DFT-HSE06 run on 4H-carborundum, interstitial C, 4H polytype, charge 0, spin 1, about Cs symmetry, nucleus: Si with 4 C at 1.78 to 1.88 Å, 1.78 Å from the atom with the most spin, mean of 2 alike finished: N↑ − N↓ in the atom's Voronoi cell = 0.049 electrons, Ns↑ − Ns↓ in the atom's PAW sphere = 0.009 electrons, p-orbital spin population in the atom's PAW sphere = 0.015 electrons, Nd↑ − Nd↓ in the atom's PAW sphere = 0.017 electrons
r2SCAN on HSE06 geometries run on Si (elemental silicon), Se-vacancy complex, charge 0, spin 1, about C3v symmetry, nucleus: Si with 4 Si at 2.35 to 2.37 Å, 2.37 Å from the atom with the most spin, mean of 6 alike (remark: the ground state is unsure) finished: N↑ − N↓ in the atom's Voronoi cell = 0.045 electrons
r2SCAN on HSE06 geometries run on beta-trisilicon tetranitride, pair made of a vacant N site and C replacing Si, charge -2, spin 1/2, on the N site with 3 Si at a mean 1.74 Å, about C1 symmetry, nucleus: Si with 3 N at 1.80 to 2.03 Å and 1 C at 1.97 Å, 1.97 Å from the atom with the most spin finished: N↑ − N↓ in the atom's Voronoi cell = 0.018 electrons
PBEsol on HSE06 geometries run on monoclinic HfO2 (space group P21/c), F on O's site next to N on O's site, charge +1, spin 1/2, on the O site with 3 Hf at a mean 2.08 Å and the O site with 3 Hf at a mean 2.08 Å, about C1 symmetry, nucleus: Hf with 5 O at 2.06 to 2.19 Å, 1 N at 2.10 Å and 1 F at 2.17 Å, 2.1 Å from the atom with the most spin (remark: this charge is never the stable one) finished: N↑ − N↓ in the atom's Voronoi cell = 0.013 electrons
r2SCAN on HSE06 geometries run on α-quartz SiO2 (space group P3221), interstitial Cu, charge 0, spin 1/2, about C2 symmetry, nucleus: Cu with 2 O at 2.15 to 2.16 Å and 1 Si at 2.33 Å, part of the defect and with the most spin (remark: this charge is never the stable one) finished: N↑ − N↓ in the atom's Voronoi cell = 0.354 electrons